[PET-OMat-S (machine-learned potential)] Co3Ag2Sn in C2/m (remark: without LO-TO splitting): top zone-centre optical mode = 223 1/cm